DFT results

F8Ni2Pt, (001)-cut slab, ≈8-Å-thick layer with the outermost F substituted by H, indices in the ordered crystal's lattice basis
functional: HISS
net magnetic moment μ: 0.36 μB per atom

AlGe2V8(001) [C2/m, No. 12], 11.2-Å-thick slab
functional: GGA-PBEsol
net magnetic moment μ: 0.09 μB per atom

CoCu2Ni(11-20) [R-3m, No. 166], 3.7-Å-thick slab
functional: HISS
remark: doubtful: the cells may be in different spin or electronic states, so their differences needn't come from the stated change
net magnetic moment μ: 0.78 μB per atom

double perovskite CuIrO6Sr2(100), 5.3-Å-thick slab
functional: GGA-PBEsol
remark: not the ground state
net magnetic moment μ: 0.00 μB per atom

CoCuC8N12 [Cmmm]
functional: rev-vdW-DF2
remark: not the ground state; doubtful
net magnetic moment μ: 0.09 μB per atom

La4MoSeS2Te8 [Cm]
functional: rev-vdW-DF2
net magnetic moment μ: 0.07 μB per atom

MnPd5 [C2/m, No. 12]
functional: r2SCAN+rVV10
remark: not the ground state
net magnetic moment μ: 0.93 μB per atom

NaVF4 [P21/c], (001) surface, 3.7 Å film
functional: HISS
net magnetic moment μ: 0.33 μB per atom